Calculated properties

formula  symmetry  case  functional  remark  result
single silver adatom on tungsten (110) subjected to 1.5% in-plane biaxial compression  -  -  transition-state theory on PBEsol with r2SCAN+rVV10's prefactor  not checked against measurements  jump rate per path along the easiest diffusion direction at 25 °C 1.5e+08 s⁻¹; jump rate per path along the easiest diffusion direction at 100 °C 7.8e+08 s⁻¹; jump rate per path along the easiest diffusion direction at 250 °C 5.2e+09 s⁻¹; jump rate per path along the easiest diffusion direction at 400 °C 1.5e+10 s⁻¹
polar orthorhombic hafnia  Pca21, No. 29  Ta–Y defect pair (Ta_Hf–Y_Hf), charge +1, spin 1/2, about C1 symmetry, nucleus: Hf with 7 O at 2.08 to 2.25 Å, 2.11 Å from the atom with the most spin  PBEsol on HSE06 geometries  the electron may be partly the host's own; the isotropic part lacks core polarization  Hf-177 isotropic HFCC -14.0 MHz; ¹⁷⁷Hf anisotropic hyperfine parameter b (A∥ = a + 2b) -0.40 MHz
InAl7N8  Cm  Sc on In's site, an ordered alloy  DD-RSH-CAM  -  PL band width W(300 K) for electron capture by the +1 state 0.60 eV
beta-silicon nitride  -  O–vacancy defect pair (O_N–V_N), on the N site with 3 Si neighbours at a mean 1.73 Å and the N site with 3 Si neighbours at a mean 1.74 Å, net spin 1 μB at charge -1 and 0 μB at charge -2  r2SCAN  such values missed their lab check  emission FWHM at 0 K for hole capture in charge state -2 0.55 eV
diamond cubic Si  Fd-3m  Bi on Si's site next to S on Si's site, charge 0, spin 1/2, about Cs symmetry, nucleus: Bi with 3 Si at 2.62 Å, part of the defect, 3.82 Å from the atom with the most spin  HSE06  probably depends on the cell's size; rough, as it's sensitive to the k-mesh; the isotropic part lacks core polarization  ²⁰⁹Bi hyperfine tensor eigenvalue smallest in magnitude 478 MHz; ²⁰⁹Bi A_yy (principal hyperfine value intermediate in magnitude) 479 MHz; ²⁰⁹Bi hyperfine coupling, principal component largest in absolute value 482 MHz
Mo(110), with half a layer of O in threefold hollows (2×1)  -  band of the skeletal bend at N bonded to two C and two Mo (mixed with the symmetric Mo-N stretch of N bonded to two C and two Mo; rock of CH3 bonded to N; the higher in wavenumber of 2 such; one mode per cell) at the reacting site after the step SiMe3(NMe2) → SiMe3* + NMe2*, 1.1 nm² cell  PBEsol  not checked against measurements; the product may have lower forms  IR band intensity per simulation cell (electric field along the surface normal) 0.2 km/mol
Ti(CH3CH(CH3)O)4 adsorbed on Si-terminated C54-TiSi2(111) precovered with 2.8 CH3CH(CH3)O per nm²  -  1.82 nm² cell  rev-vdW-DF2  the surface itself rearranges; the search may have missed a lower arrangement of the layer  longest C-C bond length in the adsorbate 1.53 Å; length of the longest Ti-O bond within the adsorbed species 1.83 Å; C–O bond length in the adsorbate 1.42 Å
the reaction SiFI2* → SiI2* + F* on Si-terminated Mo5Si3(110)  -  -  r2SCAN+rVV10//rev-vdW-DF2  the same calculation in rev-vdW-DF2 missed its lab check  E_TS − E_IS, with the adsorbed reactant as initial state 0.65 eV
molybdenum-doped rutile GeO2 (P42/mnm), 6.25% Ge-site substitution, 2.2×10²¹ cm⁻³  -  periodic array of neutral dopants, at the undoped r2SCAN lattice, no spin-orbit coupling  HSE06 on r2SCAN geometries  not checked against measurements  calculated band center of the lowest spin-majority impurity band in the band gap, measured from the valence band maximum 1.01 eV; calculated E_min(IB, majority spin) − E_VBM for the lowest in-gap impurity band 0.89 eV; calculated lowest majority-spin in-gap IB top above the VBM 1.08 eV; occupation of the lowest majority-spin impurity-derived band between the VBM and CBM 100 %; Mo contribution to the lowest impurity band within the band gap, majority-spin channel 78 %; weight on atoms neighboring Mo of the lowest majority-spin impurity band in the band gap 8 %
wurtzite AlN  P63mc  W on Al's site, charge -1, spin 2, about Cs symmetry, nucleus: N with 3 Al at 1.83 to 1.86 Å and 1 W at 2.16 Å, 2.16 Å from the atom with the most spin, mean of 2 alike  r2SCAN on HSE06 geometries  sensitive to the k-mesh; in a test radical the isotropic part was over 25% off the all-electron value  ¹⁴N Fermi contact hyperfine constant 5.49 MHz; nitrogen-14 anisotropic hyperfine parameter (A∥ − a)/2 -0.45 MHz
slab of hexagonal wurtzite Al0.86Sc0.14N(0001) in contact on both sides with the N-terminated surface of short-circuited WN(0001) electrodes  -  8 cation planes thick, ordered alloy with zigzag chains of the rarer cation, NiAs-type WN strained to fit the film, abrupt single-domain model, planes counted from the interface that the polarization points away from  r2SCAN+rVV10  not checked against measurements; an electrode reconstructed  out-of-plane polar offset Δz(cation–anion) at cation plane 7 0.56 Å; out-of-plane polar offset Δz(cation–anion) at cation plane 8 0.61 Å
aqueous cleavage of the Ge-Ge bond of Ge(OH)2-Ge on an edge of a ten-atom cage cut from germanium and capped with H, as on a (100) face (a cluster model of germanium) by HF2⁻  -  3 further explicit waters, etchant at 1 mol/L, associative path  r2SCAN-D4/SMD//B3LYP-D4  this method missed its lab check  free energy of the product complex with respect to the isolated reactants at 25 °C 17.3 kJ/mol
gas-phase proton-transfer reaction TaCl4I + HI → TaCl3I2 + HCl  -  -  transition-state theory with Eckart tunneling on CCSD(T)//ωB97X-D3(BJ)  the same calculation in ωB97M-V missed its lab check on rates; its basis overbinds saddles with such heavy atoms, so the barrier is probably too low  log10 of the high-pressure-limit rate constant (cm³ molecule⁻¹ s⁻¹) at 100 °C -17.2; log10 of the high-pressure-limit rate constant (cm³ molecule⁻¹ s⁻¹) at 200 °C -16.5; log10 of the high-pressure-limit rate constant (cm³ molecule⁻¹ s⁻¹) at 300 °C -15.9; log10 of the high-pressure-limit rate constant (cm³ molecule⁻¹ s⁻¹) at 400 °C -15.5
amorphous oxide with a metal composition of In:Ga:Zn = 5:1:3  -  Ga atom (bonded to 4 O; 3.74 Å from the defect) at an O vacancy (charge 0; the missing O was bonded to 4 In; nearest metals In at 1.8 Å, In at 1.9 Å, In at 1.9 Å, In at 3.6 Å and In at 3.7 Å)  HSE06 on r2SCAN geometries  such values missed their lab check; a learned potential made the glass  ⁷¹Ga quadrupolar coupling constant C_Q -16.5 MHz
aqueous reaction of HF2⁻ and NH4⁺ with Si(NH2)2(OH)-N(SiH3)2 (a model cluster for Si3N4) that breaks the Si–N bond  -  3 further explicit waters, etchant at 1 mol/L, its parts already together, associative path  ωB97M-V/SMD//B3LYP-D4  this method missed its lab check; probably overstates the barrier, as another protonated group would leave first; another path, with a much lower barrier, may be taken instead; ωB97M-V's Si-N barriers are far below those from measured etch rates  gas-phase electronic contribution to the activation free energy at 25 °C 87.3 kJ/mol; implicit solvation term in ΔG‡ (25 °C) -3.7 kJ/mol; ΔZPVE term in ΔG‡ (25 °C) -9.9 kJ/mol; thermal enthalpy term in the activation free energy at 25 °C -4.8 kJ/mol; entropic barrier −TΔS‡ at 25 °C 12.2 kJ/mol
elementary step HCOOH* → CHOH* + O* over Ru(10-15) in the presence of 1.8 adsorbed PhEt molecules per nm²  -  1.69 nm² cell, PhEt: ethylbenzene  rev-vdW-DF2  not checked against measurements; an adsorbed state may be short-lived  ΔE_rxn (species adsorbed separately) -0.72 eV
step RhCl3* + B* → RhCl2* + BCl* on Rh(111) with a preadsorbed B coverage of 23.8 nm⁻²  -  1.01 nm² cell  RPBE//rev-vdW-DF2  the surface itself rearranges; the layer rearranges into a lower form than its reference; an adsorbed state may be short-lived; it may split as it lands; the layer has a lower arrangement that the search missed; the barrier may be too high, as the path starts above the reactants' lowest state  activation barrier with respect to the separately adsorbed reactants 1.44 eV
substitutional Si on Ir sites at the IrAl(110)/TaN(0001) interface (WC-type TaN, Ta-terminated)  -  one solute atom per 1.14 nm², matched at 9:16 surface cells, rotated by 5.9°, TaN strained by -0.4% and -4.2%  PBEsol  the same calculation in r2SCAN missed its lab check; an idealized interface, with no sites tried inside the TaN; the conductor would break within itself first  ΔW_sep per solute atom (Rice-Wang), solute on the TaN fracture surface, negative for embrittlement -0.69 eV
amorphous oxide with a metal composition of In:Ga:Zn = 1:4:1  -  Ga atom (neighbours O at 1.85, 1.86 and 1.95 Å; H at 1.61 Å; nearest metal Ga at 3.11 Å; 1.61 Å from the defect) at an O vacancy holding two H (charge +2; as one H on metal and a hydroxyl; the missing O was bonded to 2 Ga and 1 Zn; nearest metals Ga at 1.8 Å, Ga at 1.9 Å, Zn at 2.6 Å, Ga at 2.9 Å and Ga at 3.7 Å)  LAK on r2SCAN geometries  such values missed their lab check; a learned potential made the glass; the sign means little, as η is near 1  ⁷¹Ga quadrupolar coupling constant C_Q 19.0 MHz; η (EFG) 0.97
orthorhombic antimony triselenide  Pnma, No. 62  Cr interstitial  r2SCAN+rVV10 with HSE06 band edges  a lower state may be missing; less sure for a partly filled d or f shell  charge-state transition level (+2/+3) referenced to the VBM 0.85 eV; charge-state transition level (+2/+3) under the CBM 0.56 eV; charge-state transition level (-1/+2) referenced to the VBM 1.03 eV; charge-state transition level (-1/+2) under the CBM 0.39 eV
bixbyite indium(III) oxide  -  C–Ga defect pair (C_O–Ga_In), charge +4, C1 symmetry, further mode above the host's phonon bands: the 3rd highest of 5 calculated, largest on an O with 4 In as neighbours  r2SCAN  the defect has a further local mode, which wasn't calculated  harmonic vibrational frequency 667 1/cm
m-zirconium dioxide  -  La–Ti defect pair (La_Zr–Ti_Zr), charge -1, atom: Ti with 6 O at 1.81 to 2.16 Å, part of the defect  HSE06 ΔSCF on r2SCAN geometries  such values missed their lab check, which had only other elements  Ti 2p XPS chemical shift vs. Ti on the Zr site (q = 0) -0.30 eV
a Si dangling bond (backed by two Si and one Ge) near the interface of HfO2/SiO2 on Si0.75Ge0.25(001) strained to Si  -  0.4 Å into the Si0.75Ge0.25 from interface 1, the upper (001) face of Si0.75Ge0.25 against SiO2, total charge 0, reaction: Si• + HCl → Si-Cl + H  r2SCAN  one path at one site in one model; the released atom ends up bonded, not free; an end point may not be fully relaxed; not checked against measurements  initial-state energy relative to the isolated neutral dangling bond and gas-phase HCl -0.62 eV; transition-state energy, E_TS, with the bare neutral dangling bond and HCl in the gas phase as the energy zero 0.62 eV
the aqueous cleavage of the Si-O bond of Si(OH)2F-OSiH3 (a cluster model of SiO2) by HF2⁻  -  2 further explicit waters, etchant at 1 mol/L, associative path  LC-ωPBE-D3(BJ)/SMD//B3LYP-D4  this method missed its lab check; rough, as its top isn't a saddle  overall free-energy barrier ΔG‡ (25 °C, largest climb from the reactants or any earlier minimum) 37.4 kJ/mol; common logarithm of the transition-state theory (TST) rate per bond per second in 1 molar etchant at 25 °C 6.2